antimony-doped R3m InGaZnO4 with a dopant concentration of 1.4×10²¹ cm⁻³ (11.1% of the zinc sites), layered Ga/Zn ordering, periodically repeated neutral impurities of Cs symmetry, r2SCAN lattice of the pure host crystal, spin-orbit coupling not included
functional: TASK on r2SCAN geometries
remark: not checked against measurements; another form is close in energy, and other methods may prefer it
calculated mean Sb s-like gap-state energy above the VB edge: 1.45 eV
calculated bottom of the Sb s in-gap level, above E_VBM: 1.19 eV
calculated top of the in-gap Sb s band above the valence band maximum: 1.52 eV
occupancy of the Sb s gap level: 100 %
Sb character of the Sb s-like in-gap state: 30 %